Calculated properties

monoclinic TeSe2 [C2, monoclinic] by r2SCAN+rVV10 -> ΔHf 0.0 eV atom⁻¹